First-principles data

transition-state theory on rev-vdW-DF2//r2SCAN+rVV10 gives the reaction Hf(NMe2)4 → Hf(NMe2)3* + NMe2* (Hf(NMe2)4 = tetrakis(dimethylamido)hafnium) at a full inhibitor layer of C6H6 (bound by C6H6 → C6H6*; 2.5 per nm²) on bare Ru(0001) surface (1.57 nm² cell, gas at 10 Pa) (remark: not checked against measurements; from a constrained structure, not a true saddle; includes a rearrangement of the surface; the inhibitors move aside, over an unknown barrier; with estimated vibrations) a log10 of the rate constant from the adsorbed state in s⁻¹ at 250 °C of -7.5.

transition-state theory on HSE06-D3(BJ)//r2SCAN+rVV10 predicts that the reaction [C6H6N]* + Ru(EtCp)2 → EtCp* + [C6H6N]Ru(EtCp)* (Ru(EtCp)2 = bis(ethylcyclopentadienyl)ruthenium) at a full inhibitor layer of aniline (bound by aniline + OH* → C6H6N* + H2O; 2.3 per nm²) on hydroxylated monoclinic ZrO₂(1̄11) with 4.5 bridging OH nm⁻² (1.33 nm² cell, gas at 10 Pa) (remark: not checked against measurements; from a constrained structure, not a true saddle; with estimated vibrations) has a log10 of the rate constant from the adsorbed state in s⁻¹ at 250 °C of -6.8.

transition-state theory on HSE06-D3(BJ)//r2SCAN+rVV10 gives the reaction [C5H7O2]* + Mo(cht)(CO)3 → [C5H7O2]Mo(cht)(CO)2* + CO (Mo(cht)(CO)3 = tricarbonyl(cycloheptatriene)molybdenum) at a full inhibitor layer of acetylacetone (enol) (bound by Hacac + OH* → C5H7O2* + H2O; 3.6 per nm²), less one molecule per cell, on OH-terminated amorphous Al₂O₃ (7.2 OH nm⁻²) (1.11 nm² cell, gas at 10 Pa) (remark: not checked against measurements; a lower path may exist; from a constrained structure, not a true saddle; one patch of a glass that a learned potential made; the slab has a lower form; the top may be a constrained point on the way into the layer; with estimated vibrations) a log10 of the rate constant from the adsorbed state in s⁻¹ at 250 °C of -15.4.

transition-state theory on optB88-vdW//r2SCAN+rVV10 predicts that the reaction MoOF4 → MoOF3* + F* (opening one of the surface's Si-Si bonds) on dimerized Si(100)-(2×1) surface saturated with one H atom per dimer atom (1.18 nm² cell, gas at 10 Pa) (remark: r2SCAN+rVV10 missed its lab check on sticking probabilities; a lower path may exist; a spin crossing wasn't calculated; a structure isn't fully relaxed; an electron probably moves on adsorption; with estimated vibrations) has a log10 of the rate constant from the adsorbed state in s⁻¹ at 250 °C of 1.0.

transition-state theory on ωB97M-V//r2SCAN+rVV10 predicts that the reaction Ru(PhEt)(Et-chd) → RuC8H12(H)* + C8H10* (addition of the surface's N-H to its Et-chd ligand and its Ru, with what it took from the surface in brackets, in which further bonds part too; Ru(PhEt)(Et-chd) = (1-ethyl-1,4-cyclohexadiene)(ethylbenzene)ruthenium) on β-Si3N4(0001) with 6.0 OH and 6.0 NH per nm² (1.50 nm² cell, gas at 10 Pa) (remark: r2SCAN+rVV10 missed its lab check on sticking probabilities; a higher saddle may lie on the way; a lower path may exist; a spin crossing wasn't calculated; the slab has a lower form; with estimated vibrations) has a log10 of the rate constant from the adsorbed state in s⁻¹ at 250 °C of -14.5.

transition-state theory on rev-vdW-DF2//r2SCAN+rVV10 gives the reaction MoF6 → MoF5* + F* at a full inhibitor layer of (dimethylamino)trimethylsilane (bound by SiMe3(NMe2) + H* → SiC3H9* + C2H7N; 2.8 per nm²) on OH-terminated amorphous SiO₂ (4.1 OH nm⁻²) (1.45 nm² cell, gas at 10 Pa) (remark: not checked against measurements; from a constrained structure, not a true saddle; includes a rearrangement of the surface; one patch of a glass that a learned potential made; the slab has a lower form; with estimated vibrations) a log10 of the rate constant from the adsorbed state in s⁻¹ at 400 °C of 3.4.

transition-state theory on HSE06-D3(BJ)//r2SCAN+rVV10 predicts that the reaction O-H* + HfCp2Cl2 → O-Hf(C5H5)2Cl* + HCl (HfCp2Cl2 = dichlorobis(cyclopentadienyl)hafnium) at a full inhibitor layer of aniline (bound by aniline + OH* → C6H6N* + H2O; 4.2 per nm²), less one molecule per cell, on OH-terminated amorphous HfO₂ (6.7 OH nm⁻²) (1.19 nm² cell, gas at 10 Pa) (remark: not checked against measurements; from a constrained structure, not a true saddle; one patch of a glass that a learned potential made; with estimated vibrations) has a log10 of the rate constant from the adsorbed state in s⁻¹ at 250 °C of -3.3.

transition-state theory on optB88-vdW//r2SCAN+rVV10 gives the reaction Hf(NMe2)4 → Hf(NMe2)3* + NMe2* (Hf(NMe2)4 = tetrakis(dimethylamido)hafnium) at a full inhibitor layer of methanesulfonic acid (bound by MeSO3H → CH3SO3* + ½ H2; 5.4 per nm²) on bare Cu(111) (1.48 nm² cell, gas at 10 Pa) (remark: not checked against measurements; a lower path may exist; the inhibitors move aside, over an unknown barrier; the reference layer relaxed to a lower form; with estimated vibrations) a log10 of the rate constant from the adsorbed state in s⁻¹ at 250 °C of -7.9.

transition-state theory on optB88-vdW//r2SCAN+rVV10 predicts that the reaction [C6H4N3]* + MoO2Cl2 → Cl* + [C6H4N3]MoO2Cl* at a full inhibitor layer of benzotriazole (bound by benzotriazole → C6H4N3* + ½ H2; 5.0 per nm²), less one molecule per cell, on pristine TiN(100) (1.78 nm² cell, gas at 10 Pa) (remark: not checked against measurements; an unconfirmed saddle; its electronic state is in doubt; with estimated vibrations) has a log10 of the rate constant from the adsorbed state in s⁻¹ at 400 °C of -1.8.

transition-state theory on optB88-vdW//r2SCAN+rVV10 predicts that the reaction Ru(tmm)(CO)3 → Ru(tmm)(CO)2* + CO* (Ru(tmm)(CO)3 = tricarbonyl(trimethylenemethane)ruthenium) at a full inhibitor layer of butanethiol (bound by BuSH → C4H9S* + ½ H2; 6.1 per nm²) on bare Co(0001) surface (1.47 nm² cell, gas at 10 Pa) (remark: not checked against measurements; from a constrained structure, not a true saddle; other bonds change too; the inhibitors move aside, over an unknown barrier; the top may be a constrained point on the way into the layer; with estimated vibrations) has a log10 of the rate constant from the adsorbed state in s⁻¹ at 250 °C of -55.1.

transition-state theory on optB88-vdW//r2SCAN+rVV10 gives the reaction HfCp(NMe2)3 → C11H22HfN3* + H* (by C-H scission; HfCp(NMe2)3 = (cyclopentadienyl)tris(dimethylamido)hafnium) at a full inhibitor layer of thiophene (bound by thiophene → C4H4S*; 2.7 per nm²), less one molecule per cell, on bare W(110) surface (1.48 nm² cell, gas at 10 Pa) (remark: not checked against measurements; from a constrained structure, not a true saddle; its electronic state is in doubt; the true top may be higher; with estimated vibrations) a log10 of the rate constant from the adsorbed state in s⁻¹ at 250 °C of 8.6, a common logarithm of the rate coefficient for the reverse process (per second) at 250 °C of 4.8 and a base-10 logarithm of the reactive sticking coefficient, 250 °C of -0.7.

transition-state theory on HSE06-D3(BJ)//r2SCAN+rVV10 predicts that the reaction HfCl4 → HfCl3* + Cl* at a full inhibitor layer of butylphosphonic acid (bound by BuPO3H2 + OH* → PC4H10O3* + H2O; 5.6 per nm²) on Cu2O(100) with 5.6 bridging OH per nm² (a model of copper's native oxide) (1.43 nm² cell, gas at 10 Pa) (remark: not checked against measurements; a surface atom is drawn up, over an unknown barrier; from a constrained structure, not a true saddle; with estimated vibrations) has a log10 of the rate constant from the adsorbed state in s⁻¹ at 250 °C of -44.4.